With r²SCAN, we obtain for the (1 0 3) surface plane of BaMg5Ag2 [Immm, no. 71] (remark: on (103), next to Ba and Mg) a ΔE‡_diss from H2(g) (r²SCAN) of 0.403 eV, a r2SCAN activation energy for dissociation of adsorbed H2 of 0.46 eV, an ETS for H2 dissociation in r2SCAN of 0.40 eV and an energy of dissociatively adsorbed H2 with adjacent fragments, using the r²SCAN functional of -0.62 eV.

With r²SCAN, we obtain for the (11-20) surface plane of ordered Hg0.5Zn0.5Se [R3m, no. 160] (remark: on (11−20), nearest to Hg and Se) a ΔE‡_diss from H2(g) (r²SCAN) of 1.022 eV, an energy of dissociatively adsorbed H2 with adjacent fragments, using the r²SCAN functional of 0.44 eV and an ETS for H2 dissociation in r2SCAN of 1.02 eV.

Calculations on the (001) surface of Mg2HfIn3 [P4/mmm] with r²SCAN (remark: on the Mg side of (001), next to Mg) yield a ΔE‡_diss from H2(g) (r²SCAN) of 0.381 eV, a r2SCAN activation energy for dissociation of adsorbed H2 of 0.48 eV, an ETS for H2 dissociation in r2SCAN of 0.38 eV and an energy of dissociatively adsorbed H2 with adjacent fragments, using the r²SCAN functional of -0.91 eV.

With r²SCAN, we obtain for the (0001) surface plane of Mg6CdIn [P-6m2, no. 187] (remark: on the Mg3In side of (0001), nearest to Mg) a ΔE‡_diss from H2(g) (r²SCAN) of 1.038 eV and an ETS for H2 dissociation in r2SCAN of 1.04 eV.

Calculations on the (0 0 1) surface plane of DyCu2Ge2 [I4/mmm, no. 139] with r²SCAN (remark: on (001), next to Dy and Ge) yield a ΔE‡_diss from H2(g) (r²SCAN) of 0.09 eV, a r2SCAN activation energy for dissociation of adsorbed H2 of 0.33 eV, an ETS for H2 dissociation in r2SCAN of 0.09 eV and an energy of dissociatively adsorbed H2 with adjacent fragments, using the r²SCAN functional of -0.19 eV.